Calculated properties

1. As2 Ga5 P3 [Imm2]: PBEsol (remark: doubtful) static relative permittivity 13.8
2. PdF4 [Fdd2]: r2SCAN static relative permittivity 4.9
3. hexagonal delafossite ScCuO₂, uniaxial strain ∥ [11̄00]: -1%: r2SCAN static relative permittivity 12.3
4. As2 Ca2 Cd1 [Cmc2₁]: r2SCAN static relative permittivity 17.1
5. BaAl2Se2Te2 [Cccm], -1% uniaxial strain along [100]: PBEsol static relative permittivity 10.3
6. KHfF5 [Immm]: PBEsol static relative permittivity 7.4
7. baddeleyite-type TaNO, +1.6% equibiaxial strain in (010): PBEsol static relative permittivity 26.7
8. SrZnO2 [R-3m], +1% biaxial strain in the (10-10) plane: PBEsol static relative permittivity 7.2
9. Ga4CN2O [I-42m], on the lattice of Al4CN2O: PBEsol static relative permittivity 10.6
10. Bi4O7 [P-1], -3% biaxial strain in the (100) plane: r2SCAN static relative permittivity 32.7
11. Al1 Br6 Cs2 Na1 [Fm3̄m]: PBEsol static relative permittivity 8.4
12. KNaBa2Br6 [R3], -0.75% biaxial strain in the (0001) plane: r2SCAN static relative permittivity 5.8
13. BeZn3Se4 [Pm], +2.4% biaxial strain in the (010) plane, other dimensions held: PBEsol static relative permittivity 10.1
14. cubic boron monophosphide, uniaxial strain ∥ [110]: +1%: r2SCAN static relative permittivity 8.8 [expt.: unstrained BP (cubic, F-43m): static permittivity = 11 (298 K)]
15. Al5 As7 In2 [I4̄m2]: PBEsol (remark: doubtful) static relative permittivity 13.0
16. Li2 Na1 S4 Ta1 [P4̄2m], +4.5% equibiaxial strain in (001): r2SCAN static relative permittivity 3.7